DFT results

With GGA-PBEsol, we obtain for NiFeCo2Zr2 (space group C2/m) a near-Fermi-level density of states (DOS, window half-width ≈ 0.2 eV) of 0.895 states/eV per atom, a spin polarization near the Fermi level of -19.18 %, an arithmetic mean of the Voigt and Reuss shear moduli of 86.88 GPa, an E_Hill of 225.5 GPa, a largest on-site spin moment of 1.655 μB and a polycrystalline Poisson's ratio ν (Hill average) of 0.298.
Calculations on CuSrO2 (space group P4/mmm) (cell parameters taken from SrAgO2) with LDA yield a near-Fermi-level density of states (DOS, window half-width ≈ 0.2 eV) of 0.320 states/eV per atom and a mean Fermi velocity ⟨vF⟩ of 4.289 10⁵ m/s.